{"formula": "Ta2Mo2O11", "sg": "R-3m", "case": "electrons", "xc": "HSE06+SOC", "thermopower at 300 K for a doping level of 1e+18 cm⁻³ [μV/K]": -463, "thermopower at 300 K for a doping level of 1e+19 cm⁻³ [μV/K]": -269, "thermopower at 300 K for a doping level of 1e+20 cm⁻³ [μV/K]": -108, "thermopower at 300 K for a doping level of 1e+21 cm⁻³ [μV/K]": -39}
{"formula": "SbSeS5", "sg": "P1", "case": "p-type conduction", "xc": "HSE06+SOC", "thermopower at 300 K for a doping level of 1e+18 cm⁻³ [μV/K]": 680, "thermopower at 300 K for a doping level of 1e+19 cm⁻³ [μV/K]": 481, "thermopower at 300 K for a doping level of 1e+20 cm⁻³ [μV/K]": 284, "thermopower at 300 K for a doping level of 1e+21 cm⁻³ [μV/K]": 91}
{"formula": "CaSnO3", "sg": "Cmcm", "case": "electrons", "xc": "r2SCAN+SOC", "thermopower at 300 K for a doping level of 1e+18 cm⁻³ [μV/K]": -360, "thermopower at 300 K for a doping level of 1e+19 cm⁻³ [μV/K]": -174, "thermopower at 300 K for a doping level of 1e+20 cm⁻³ [μV/K]": -51}
{"formula": "beta-gallium monosulfide", "case": "n-type conduction", "xc": "r2SCAN+SOC", "thermopower at 300 K for a doping level of 1e+18 cm⁻³ [μV/K]": -556, "thermopower at 300 K for a doping level of 1e+19 cm⁻³ [μV/K]": -359, "thermopower at 300 K for a doping level of 1e+20 cm⁻³ [μV/K]": -169, "thermopower at 300 K for a doping level of 1e+21 cm⁻³ [μV/K]": -47}